First-principles data

| Compound | System | Theory | Remark | ε(+3/+2) − E_VBM, a-InGaZnO4 [eV] |
|---|---|---|---|---|
| V_O with NH added, near the amorphous SiO2/amorphous InGaZnO4 interface | 2.2 Å into the amorphous InGaZnO4 from interface 1 | HISS | one site in one model; a metastable level in HSE06; the passivant doesn't stay bonded at the defect; the defect moves or rebonds away from this site; includes a wider rearrangement of the stack; the same calculation in HSE06 missed its lab check | 1.97 |